Simulation summary

r²SCAN+rVV10 predicts that Ba2AgO2Cl [P-6m2, hexagonal] has a formation energy of -2.27 eV/atom. r²SCAN predicts that Li2NiB3 [P2_1/m, monoclinic] (spin polarisation off) has a formation energy of -0.11 eV/atom. r²SCAN predicts that RbLiFe2O4 [P6_322, hexagonal] has a formation energy of -1.85 eV/atom. HSEsol gives NaAgBrCl [P-6m2, hexagonal] a formation energy of -1.16 eV/atom.